Simulation summary

transition-state theory on r²SCAN+rVV10 run on amorphous SiO₂ film surface with an areal OH density of 4.1/nm², MoO2Cl2 adsorbed on a full inhibitor layer of butyl(dimethylamino)dimethylsilane (bound by SiMe2(nBu)(NMe2) + H* → SiC6H15* + C2H7N; 2.1 per nm²), less one molecule per cell,, A = 1.45 nm² per cell (remark: not checked against measurements; one patch of a glass that a learned potential made; the slab has a lower form; with estimated vibrations) finished: Arrhenius activation energy for molecular desorption (400 °C) = 0.54 eV, log10 of the frequency factor for molecular desorption in s⁻¹ at 400 °C = 16.4, base-10 logarithm of the rate constant for desorption of the intact molecule in s⁻¹ at 250 °C = 11.2, base-10 logarithm of the rate constant for desorption of the intact molecule in s⁻¹ at 400 °C = 12.4, base-10 logarithm of the rate constant for desorption of the intact molecule in s⁻¹ at 550 °C = 13.1
transition-state theory on ωB97M-V//r²SCAN+rVV10 run on a-Si₃N₄ with 4.3 NH₂/nm² and 4.3 NH/nm², B2H6 adsorbed, A = 1.16 nm² per cell (remark: not checked against measurements; one patch of a glass that a learned potential made; the slab has a lower form) finished: Arrhenius activation energy for molecular desorption (250 °C) = 0.32 eV, base-10 logarithm of the rate constant for desorption of the intact molecule in s⁻¹ at 150 °C = 10.9, base-10 logarithm of the rate constant for desorption of the intact molecule in s⁻¹ at 250 °C = 11.7, base-10 logarithm of the rate constant for desorption of the intact molecule in s⁻¹ at 350 °C = 12.1, base-10 logarithm of the rate constant for desorption of the intact molecule in s⁻¹ at 450 °C = 12.5